r²SCAN+D3(BJ) gives Si2SSe3 (Cm) an energy of formation of -0.57 eV per atom.